Formula & Space group & Case & Theory & Result \\
\hline
HgGa2S2 & Pbca & - & r²SCAN+rVV10 & ΔHf -0.52 eV/atom \\
ReTc3 & Pm-3n & (310) surface & PBEsol & surface energy σ 3.28 J m-2 \\
magnesium orthogermanate (Mg₂GeO₄) & Imma, #74 & - & r2SCAN & ΔHf -2.57 eV/atom \\
PtSi2P4 & Pna21 & - & r²SCAN+rVV10 & density 5.57 g/cm^3; decomposition energy ΔEd (compound minus competing phases) 29 meV atom⁻¹; cohesion energy 4.69 eV/atom \\
Ir₂WO₆ & Pna2₁, #33 & (100) surface & r2SCAN & surface energy σ 1.83 J m-2 \\
orthorhombic TiNiSi & Pnma & double counting: fixed, bands: r2scan, kelvin: 600 & r²SCAN+DMFT at 600 K with a fixed double counting & relative DMFT spectral weight of the magnetic ions at the poorer gap edge (taken as 0 for no gap or a gap set by a wide band) 0.00 % \\
ZnGeO₂ & Pc, #7 & - & r2SCAN & density 4.85 g/cm^3; decomposition energy ΔEd (compound minus competing phases) 48 meV atom⁻¹; cohesion energy 4.24 eV/atom \\
K₃Ti₂NH₃OF₁₅ & P1, #1 & - & GW (G0W0@r²SCAN) & calculated electronic band gap 5.95 eV \\
BaP & P6̄2m, #189 & - & r²SCAN+rVV10 & density 4.23 g/cm^3; decomposition energy ΔEd (compound minus competing phases) 3 meV atom⁻¹; cohesion energy 4.13 eV/atom \\
ZrNiCu₂ & Pmmn, #59 & - & r2SCAN & volume 13.7 Å³/atom \\
Nb₂Mn₃Al & P6₃/mmc, #194 & - & r2SCAN & largest atomic magnetic moment 2.83 μ_B; saturation magnetic polarisation Js 0.00 T; absolute value of the spin polarization at EF 0.00 %; energetic preference for ferromagnetism over the lowest-lying alternative ordering -185 meV per magnetic atom \\
Ca₃ZnCoO₆ & C2/c, #15 & - & r²SCAN+U & density 4.41 g/cm^3; decomposition energy ΔEd (compound minus competing phases) 68 meV atom⁻¹ \\